Calculations on LaYPt2B2N2 (P4mm) with revTPSS yield an enthalpy of formation of -1.15 eV/atom. With DFT (r2SCAN), we obtain for TaNbBi2 (Pmm2) an enthalpy of formation of 0.40 eV/atom.